Computed values

r2SCAN gives a (1 1 0)-oriented surface of gallium phosphide (thickness t = 11.5 Å) a mean distance to the nearest neighbour of 2.337 Å, a distance between the film's outermost nuclei of 10.04 Å and a shortest distance between two atoms of 2.315 Å.
PBEsol predicts that an arsenic dopant on a tellurium site (next to 1 Bi and 2 Sb) in a sheet of Bi2Sb2SeTe5 (10% As-doped) has a work function of 5.2 eV.